First-principles data

LAK on r²SCAN geometries gives an O atom (bonded to 4 In; 3.59 Å from the defect) at an O vacancy holding two H (charge +2; as one H on metal and a hydroxyl; the missing O was bonded to 1 In, 1 Ga and 2 Zn; nearest metals Ga at 1.9 Å, Zn at 2.1 Å, Zn at 2.5 Å, In at 2.6 Å and Ga at 3.5 Å) in amorphous InGaZnO4 (cooled at 3 K/ps) (remark: such values missed their lab check; a learned potential made the glass; includes a lasting rearrangement of the glass) a ¹⁷O quadrupolar coupling constant C_Q of 1.49 MHz.